Within r2SCAN meta-GGA, an O atom (bonded to 3 In and 1 Ga at 1.80 to 2.38 Å) in amorphous InGaZnO4 (cooled at 3 K/ps) (defect-free, quenched sample 3) (remark: such values missed their lab check; a learned potential made the glass) is found to have a C_Q(¹⁷O) of -3.24 MHz and an electric field gradient asymmetry parameter of 0.55.
Within r2SCAN meta-GGA, an O atom (bonded to 1 In and 3 Zn at 1.95 to 2.12 Å) in amorphous indium gallium zinc oxide with an atomic ratio of In:Ga:Zn = 1:3:2 (no defects, quench #7) (remark: such values missed their lab check; a learned potential made the glass; the sign means little, as η is near 1) is found to have a C_Q(¹⁷O) of 2.15 MHz and an electric field gradient asymmetry parameter of 0.91.
An O atom (bonded to 1 In and 3 Zn; 3.31 Å from the defect) at an O vacancy holding one H (charge -1; as H on metal; the missing O was bonded to 2 In, 1 Ga and 1 Zn; nearest metals In at 2.0 Å, Zn at 2.0 Å, Ga at 2.5 Å, In at 2.6 Å and Zn at 3.1 Å) in amorphous In-Ga-Zn oxide (In:Ga:Zn = 1:3:6) was studied in r2SCAN meta-GGA (remark: such values missed their lab check; a learned potential made the glass; the structure isn't a minimum in HSE06; metals trap two of the electrons, and in HSE06 such forms are almost never as stable as charge +1; includes a lasting rearrangement of the glass), where its C_Q(¹⁷O) equals -2.40 MHz and its electric field gradient asymmetry parameter equals 0.75.
An O atom (bonded to 2 In and 1 Ga at 1.82 to 2.17 Å) (the lower in coupling of 2 such) in amorphous indium gallium zinc oxide with an atomic ratio of In:Ga:Zn = 2:1:1 (no defects, quench #5) was studied in LAK on r2SCAN geometries (remark: such values missed their lab check; a learned potential made the glass), where its C_Q(¹⁷O) equals 4.31 MHz.
Within LAK on r2SCAN geometries, an O atom (bonded to 3 In and 1 Ga at 1.85 to 2.34 Å) in amorphous In-Ga-Zn oxide (In:Ga:Zn = 4:1:1) (defect-free, quenched sample 1) (remark: such values missed their lab check; a learned potential made the glass) is found to have a C_Q(¹⁷O) of -2.40 MHz.
Within HSE06 on r2SCAN geometries, an O atom (bonded to 1 In and 2 Ga; 3.20 Å from the defect) at an O vacancy (charge 0; the missing O was bonded to 1 In, 1 Ga and 2 Zn; nearest metals Zn at 1.8 Å, Ga at 2.1 Å, In at 2.5 Å, Zn at 2.6 Å and Zn at 2.9 Å) in amorphous indium gallium zinc oxide with an atomic ratio of In:Ga:Zn = 1:1:2 (remark: such values missed their lab check; a learned potential made the glass) is found to have a C_Q(¹⁷O) of 4.67 MHz.
An O atom (bonded to 2 Ga and 1 Zn; 2.60 Å from the defect) at an O vacancy (charge +2; the missing O was bonded to 2 In and 2 Zn; nearest metals Zn at 2.2 Å, In at 2.4 Å, In at 2.5 Å, Zn at 2.7 Å and Ga at 3.4 Å) in amorphous indium gallium zinc oxide with an atomic ratio of In:Ga:Zn = 3:1:1 was studied in HSE06 on r2SCAN geometries (remark: such values missed their lab check; a learned potential made the glass), where its C_Q(¹⁷O) equals 5.95 MHz.
Within LAK on r2SCAN geometries, an O atom (bonded to 1 Ga and 3 Zn; 2.84 Å from the defect) at an O vacancy (charge +2; the missing O was bonded to 1 In, 1 Ga and 2 Zn; nearest metals Ga at 2.0 Å, Zn at 2.1 Å, Zn at 2.6 Å, In at 2.7 Å and Zn at 3.2 Å) in amorphous In-Ga-Zn oxide (In:Ga:Zn = 1:1:4) (remark: such values missed their lab check; a learned potential made the glass; includes a lasting rearrangement of the glass) is found to have a C_Q(¹⁷O) of 3.42 MHz.
Within HSE06 on r2SCAN geometries, an O atom (bonded to 3 In and 1 Ga; 3.58 Å from the defect) at interstitial H (charge -1; as a hydroxyl; nearest metals In at 2.6 Å, In at 2.6 Å, In at 3.2 Å, Ga at 3.2 Å and In at 3.3 Å) in amorphous InGaO_x (In/Ga = 3/1) (remark: such values missed their lab check; a learned potential made the glass; it may ionize in a larger cell; metals trap two of the electrons, and in HSE06 such forms are almost never as stable as charge +1) is found to have a C_Q(¹⁷O) of -1.28 MHz.
Within LAK on r2SCAN geometries, an O atom (bonded to 2 Ga and 1 Zn at 1.80 to 1.98 Å) in amorphous indium gallium zinc oxide with an atomic ratio of In:Ga:Zn = 4:2:3 (no defects, quench #3) (remark: such values missed their lab check; a learned potential made the glass) is found to have a C_Q(¹⁷O) of 5.02 MHz.
An O atom (bonded to 1 In, 2 Ga and 1 Zn; 3.14 Å from the defect) at an O vacancy (charge 0; the missing O was bonded to 1 In, 2 Ga and 1 Zn; nearest metals In at 1.4 Å, Ga at 1.8 Å, Zn at 2.5 Å, Ga at 2.5 Å and Ga at 3.5 Å) in amorphous indium gallium zinc oxide with an atomic ratio of In:Ga:Zn = 1:2:1 was studied in HSE06 on r2SCAN geometries (remark: such values missed their lab check; a learned potential made the glass), where its C_Q(¹⁷O) equals -1.42 MHz.
An O atom (bonded to 1 Ga and 3 Zn; 3.80 Å from the defect) (the lower in coupling of 2 such) at interstitial H (charge +1; as a hydroxyl; nearest metals Ga at 2.4 Å, Zn at 2.5 Å, Zn at 2.5 Å, Zn at 2.6 Å and Zn at 2.8 Å) in amorphous GaZnO_x (Ga/Zn = 1/2) was studied in HSE06 on r2SCAN geometries (remark: such values missed their lab check; a learned potential made the glass; includes a lasting rearrangement of the glass), where its C_Q(¹⁷O) equals -2.45 MHz.
An O atom (bonded to 1 In, 1 Ga and 2 Zn; 3.01 Å from the defect) at an O vacancy holding one H (charge -1; as H on metal; the missing O was bonded to 2 In and 2 Zn; nearest metals In at 1.3 Å, In at 1.7 Å, In at 2.8 Å, Zn at 3.8 Å and Ga at 3.8 Å) in amorphous In-Ga-Zn oxide (In:Ga:Zn = 3:1:2) was studied in HSE06 on r2SCAN geometries (remark: such values missed their lab check; a learned potential made the glass; metals trap two of the electrons, and in HSE06 such forms are almost never as stable as charge +1), where its C_Q(¹⁷O) equals -2.87 MHz.
Within HSE06 on r2SCAN geometries, an O atom (bonded to 2 In and 2 Zn; 3.42 Å from the defect) at an O vacancy holding one H (charge -1; as H on metal; the missing O was bonded to 1 In, 1 Ga and 2 Zn; nearest metals Zn at 1.9 Å, Ga at 1.9 Å, In at 2.2 Å, Zn at 2.3 Å and Zn at 3.4 Å) in amorphous indium gallium zinc oxide with an atomic ratio of In:Ga:Zn = 5:1:6 (remark: such values missed their lab check; a learned potential made the glass; it may ionize in a larger cell; metals trap two of the electrons, and in HSE06 such forms are almost never as stable as charge +1) is found to have a C_Q(¹⁷O) of -2.75 MHz.
Within r2SCAN meta-GGA, an O atom (bonded to 3 In; 3.67 Å from the defect) at interstitial H (charge -1; as H on metal; nearest metals Zn at 1.7 Å, In at 1.9 Å, In at 2.9 Å, Zn at 3.1 Å and In at 3.5 Å) in amorphous indium gallium zinc oxide with an atomic ratio of In:Ga:Zn = 5:1:3 (remark: such values missed their lab check; a learned potential made the glass; usually not the lowest form at this charge; includes a lasting rearrangement of the glass) is found to have a C_Q(¹⁷O) of 4.51 MHz and an electric field gradient asymmetry parameter of 0.37.
An O atom (bonded to 4 In; 3.84 Å from the defect) at an O vacancy holding one H (charge +1; as H on metal; the missing O was bonded to 4 In; nearest metals In at 2.1 Å, In at 2.2 Å, In at 2.8 Å, Zn at 3.2 Å and In at 3.2 Å) in amorphous In-Zn oxide (In:Zn = 1:1) was studied in LAK on r2SCAN geometries (remark: such values missed their lab check; a learned potential made the glass; includes a lasting rearrangement of the glass), where its C_Q(¹⁷O) equals 2.58 MHz.